Computed values

Task: estimate the PBEsol+SOC result for a (110)-oriented Cs$_{2}$RbFeF$_{6}$ surface [Fm-3m, no. 225] (t$_{film}$ = 6.5 Å) (remark: doubtful: it includes the strain energy of another functional's geometry).
Answer: surface energy γ 0.25 J/m2

Task: estimate the rev-vdW-DF2 result for the (110) surface of TaW2Mo [F-43m] (4.5 Å film) (remark: doubtful: it includes the strain energy of another functional's geometry).
Answer: surface energy γ 3.25 J/m2

Task: estimate the WC result for a (110)-oriented Ni$_{3}$In$_{4}$ surface [C2/m, no. 12] (t$_{film}$ = 11.6 Å) (remark: doubtful: it includes the strain energy of another functional's geometry).
Answer: surface energy γ 1.31 J/m2

Task: estimate the DFT (PBEsol) result for a (100)-oriented LaRhNiP$_{2}$ surface [P4/nmm, no. 129] (t$_{film}$ = 10.2 Å).
Answer: surface energy γ 1.35 J/m2

Task: estimate the r2SCAN meta-GGA result for a (010)-oriented InGa$_{4}$PAs$_{4}$ surface [Imm2, no. 44] (t$_{film}$ = 8.1 Å).
Answer: surface energy γ 0.69 J/m2

Q: What does r2SCAN meta-GGA give for a (100)-oriented SrTiN$_{2}$ surface [P4/nmm, no. 129] (t$_{film}$ = 5.8 Å)?
A: The surface energy γ is 1.43 J/m2.

Task: estimate the r2SCAN meta-GGA result for the (100) surface of Nb7Ru [I4/mmm] (11.4 Å film).
Answer: surface energy γ 2.40 J/m2

Task: estimate the PET-OMAD-S (machine-learned potential) result for a (001)-oriented Ir$_{2}$Rh surface [Immm, no. 71] (t$_{film}$ = 8.1 Å).
Answer: surface energy γ 3.33 J/m2

Q: What does HSE06 hybrid DFT give for a (001)-oriented Ti$_{3}$V$_{2}$N$_{4}$ surface [C2/m, no. 12] (t$_{film}$ = 6.2 Å) (remark: doubtful: it includes the strain energy of another functional's geometry)?
A: The surface energy γ is 2.48 J/m2.

Q: What does DFT (PBEsol) give for a (10-10)-oriented YPo surface [Fm-3m, no. 225] (t$_{film}$ = 6.3 Å)?
A: The surface energy γ is 0.77 J/m2.

Q: What does PET-OMAD-S (machine-learned potential) give for the (010) surface of Cu5Zn6 [Immm] (9.4 Å film)?
A: The surface energy γ is 1.51 J/m2.

Q: What does r2SCAN meta-GGA give for the (100) surface of CrMnAl [I4mm] (5.7 Å film) (remark: doubtful: it includes the strain energy of another functional's geometry)?
A: The surface energy γ is 2.72 J/m2.

Task: estimate the HSE06 hybrid DFT result for a (10-10)-oriented LuIrSn surface [P-62m, no. 189] (t$_{film}$ = 19.3 Å) (remark: doubtful: it includes the strain energy of another functional's geometry).
Answer: surface energy γ 1.56 J/m2

Q: What does DFT (PBEsol) give for a (110)-oriented PtNi$_{2}$CuAl$_{4}$ surface [P4mm, no. 99] (t$_{film}$ = 10.3 Å)?
A: The surface energy γ is 1.47 J/m2.

Q: What does DFT (PBEsol) give for a (110)-oriented Zr$_{2}$Ti$_{2}$N$_{3}$ surface [C2/m, no. 12] (t$_{film}$ = 9.0 Å)?
A: The surface energy γ is 2.69 J/m2.

Task: estimate the DFT-LDA result for a (101)-oriented TaAu surface [P4/mmm, no. 123] (t$_{film}$ = 11.8 Å) (remark: doubtful: it includes the strain energy of another functional's geometry).
Answer: surface energy γ 2.04 J/m2

Q: What does HSE06 hybrid DFT give for a (10-11)-oriented Ta$_{2}$Mo$_{5}$ surface [R-3m, no. 166] (t$_{film}$ = 7.6 Å) (remark: doubtful: it includes the strain energy of another functional's geometry)?
A: The surface energy γ is 3.61 J/m2.

Q: What does HSE06 hybrid DFT give for a (100)-oriented Sc$_{2}$MoSi$_{2}$ surface [P4/mbm, no. 127] (t$_{film}$ = 10.0 Å) (remark: doubtful: it includes the strain energy of another functional's geometry)?
A: The surface energy γ is 2.42 J/m2.

Task: estimate the DFT-LDA result for the (110) surface of In3Se4 [C2/m] (11.4 Å film) (remark: doubtful: it includes the strain energy of another functional's geometry).
Answer: surface energy γ 0.40 J/m2

Task: estimate the WC result for the (010) surface of Ag2SiTe3 [P21/c] (10.9 Å film) (remark: doubtful: it includes the strain energy of another functional's geometry).
Answer: surface energy γ 0.25 J/m2

Q: What does r2SCAN+SOC give for a (110)-oriented Hf$_{3}$Nb$_{2}$C$_{3}$N$_{2}$ surface [I4/mmm, no. 139] (t$_{film}$ = 9.0 Å) (remark: doubtful: it includes the strain energy of another functional's geometry)?
A: The surface energy γ is 1.60 J/m2.

Task: estimate the MS-PBEl result for a (11-20)-oriented InAl$_{3}$As$_{2}$Sb$_{2}$ surface [R3m, no. 160] (t$_{film}$ = 10.6 Å) (remark: doubtful: it includes the strain energy of another functional's geometry).
Answer: surface energy γ 0.54 J/m2

Task: estimate the BEEF-vdW result for the (0001) surface of NbAu4 [R-3m] (11.9 Å film) (remark: doubtful: it includes the strain energy of another functional's geometry).
Answer: surface energy γ 0.54 J/m2

Q: What does PET-OMat-S (machine-learned potential) give for a (100)-oriented TiV$_{5}$ surface [Cmmm, no. 65] (t$_{film}$ = 6.5 Å)?
A: The surface energy γ is 2.13 J/m2.